Simulation summary

PBEsol predicts that the (11-20) surface of AgSnBi (R-3m) (9.0 Å film) has a DOS near EF (about ±0.2 eV) of 0.495 states/eV per atom.
PBEsol predicts that V_O× in Sr3Ta4O12 (No. 204) (38-atom supercell, referenced to the pure elements) has a ΔEf of 6.65 eV.
r2SCAN+SOC predicts that Nb4SiC2 (Cmcm) has a DOS near EF (about ±0.4 eV) of 0.388 states/eV per atom.
MACE-MPA-0 (machine-learned potential) predicts that Ru2Cu7PtAl4 (No. 38) has a ΔEf of -0.03 eV per atom.
SevenNet-0 (machine-learned potential) gives the (110) surface of MnCoPt2Ni2 (No. 10) (13.7 Å thin film) a surface energy per unit area of 1.58 J/m2.
r2SCAN gives a neutral N vacancy (site 4 of 6) in Cr3HfTi2N6 (P3m1) (48-atom cell, from the pure elements) a ΔEf of 2.82 eV.
r2SCAN predicts that Si substituting for Ga in ScCu9Ga2 (R-3m) (1 in 8) has a DOS near EF (about ±0.4 eV) of 0.454 states/eV per atom.
r2SCAN predicts that V_Zn× (site 1 of 2) in PtCu3Zn4 (No. 51) (32-atom host supercell) has a DOS near EF (about ±0.4 eV) of 0.289 states/eV per atom.
r2SCAN+rVV10 gives Zr4N4AtI3 (No. 42) (remark: doubtful: it includes the strain energy of another functional's geometry) a ΔEf of -1.79 eV per atom.
PBEsol gives the (110) surface of RhNiCuGa (No. 216) (4.1 Å thin film) an electron work function of 4.93 eV.
HSE06 predicts that Pt substituting for Pd (next to 4 Ag and 8 Pd) in HfPd6Ag (P4/mmm) (1 in 24) has a DOS near EF (about ±0.4 eV) of 0.512 states/eV per atom.
SevenNet-l3i5 (machine-learned potential) predicts that CaLaGaS4 (P21/m) has a ΔEf of -1.59 eV per atom.
optB88-vdW predicts that the (11-20) surface of Ti4CuAl3 (R3m) (7.1 Å film) has an electron work function of 3.31 eV.
r2SCAN predicts that As_Ge in Au3Cu2Ge (No. 123) (on 1 of 4 sublattice sites) (remark: doubtful) has a DOS near EF (about ±0.4 eV) of 0.325 states/eV per atom.
LDA gives the (110) surface of BaGeP2 (No. 122) (20.3 Å thin film) an ionization energy of 3.90 eV.
r2SCAN gives V_Zn× in Cu2ZnI4 (No. 111) (28-atom host supercell) an average outward movement of the atoms coordinating the defect site of -0.053 Å and a maximum host-atom displacement Δr_max of 0.104 Å.